Computed values

| compound | space group | system | functional | remark | result |
|---|---|---|---|---|---|
| gas-phase dissociative ionization e⁻ + Cu(OH)(dmap) → Cu(OH)⁺ + dmap + 2 e⁻ | - | dmap: 1-dimethylamino-2-propoxo | B2GP-PLYP-D3(BJ)//ωB97X-D3(BJ) | not checked against measurements | thermodynamic threshold energy at 0 K 12.33 eV |
| monoclinic hafnia | - | chromium incorporated on the hafnium sublattice (Cr(Hf)), charge +1, spin 1/2, about C1 symmetry, nucleus: Hf with 7 O at 2.02 to 2.25 Å, 3.1 Å from the atom with the most spin | DD-PBE0 on HSE06 geometries | hardly checked against measurements for such a metal; the isotropic part lacks core polarization | isotropic component of the ¹⁷⁷Hf hyperfine tensor 32.3 MHz; dipolar ¹⁷⁷Hf hyperfine coupling constant T (A∥ = a_iso + 2T) 1.88 MHz |
| amorphous Ga-Zn oxide (Ga:Zn = 2:1) | - | O atom (neighbours Zn at 1.95 Å (which has 4 O), Zn at 2.03 Å (4 O), Zn at 2.04 Å (3 O), Zn at 2.19 Å (5 O); 2.46 Å from the defect) with the most spin in its sphere at interstitial H (charge 0; as H on metal; nearest metals Zn at 1.7 Å, Zn at 1.8 Å, Zn at 2.1 Å, Ga at 3.3 Å and Ga at 3.5 Å) | DFT (r2SCAN) | a learned potential made the glass; this form is never the stable one in HSE06 | l = 0 component of the spin population in the atom's PAW augmentation sphere 0.004 electrons; p-orbital spin population in the atom's PAW sphere 0.229 electrons |
| α-quartz SiO2 | P3221 | As on Si's site next to N on O's site, charge 0, atom: As with 1 N at 1.66 Å and 3 O at 1.72 to 1.73 Å, part of the defect | DFT (r2SCAN) | - | net Bader charge on As in the ground state 2.61 e |
| HfO2:Ti (Pca2₁, Ti on 12.5% of cation sites) | - | (111)-oriented film at -2% biaxial strain, single Hf28Ti4O64 special quasirandom structure | DFT (r2SCAN) | not checked against measurements | mean static dielectric constant at fixed strain 23.9; out-of-plane static relative permittivity of the film, strain-clamped 25.9; ⟨ε∞⟩ 5.00; εa at fixed strain (static, long axis) 21.2; κ along b (static, fixed strain) 25.7; ε33^S (static, polar axis c) 24.8 |
| Si–C bond-breaking reaction between H2O and the organosilicate low-k model compound Si(OSiH3)(OH)2-CH3 in the aqueous phase | - | associative pathway in pure water, 3 extra explicit H2O | r²SCAN-D4/SMD//B3LYP-D4 | this method missed its lab check | Gibbs free energy of the reactant complex relative to the separated reactants at 25 °C 7.5 kJ/mol; ΔG(INT1, adduct) at 25 °C relative to separated reactants 91.9 kJ/mol; relative Gibbs energy of TS2 (2 H transfers, 25 °C, separated reactants = 0) 95.7 kJ/mol; G_rel of intermediate 2 (adduct, 25 °C, reference: reactants at infinite separation) 58.5 kJ/mol; Gibbs energy of the third transition state relative to the separated reactants (Si-C breaks and 2 H transfers, 25 °C) 180.0 kJ/mol; Gibbs free energy of the product complex relative to the separated reactants at 25 °C -82.3 kJ/mol |
| interstitial H near the interface of Si3N4 on the polar faces of Al0.25Ga0.75N | - | 1.2 Å into the Al0.25Ga0.75N from interface 1, the metal face, (0001), of Al0.25Ga0.75N against Si3N4, bonded to 1 N at charge +1, bonded to 2 Al + 1 Ga at charge -1 | TASK | one site in one model; the H stays a proton, with its electrons on the stack's own atoms; its depth differs with its charge; the same calculation in HSE06 missed its lab check | U_eff (q = 0) -1.77 eV |
| gold | No. 225 | isolated [111] nanowire with a diameter of 1.31 nm, made, 55 atoms per unit cell, T = 300 K, transport along the wire axis | RPBE on rescaled r²SCAN geometries | not checked against measurements | ballistic conductance Gb 12.8 G₀; ballistic conductance per unit cross-sectional area 0.707 ×10¹⁵ S/m²; Sharvin conductance per unit area relative to the bulk value 0.864; σ/σ_bulk (same constant τ) 0.509 |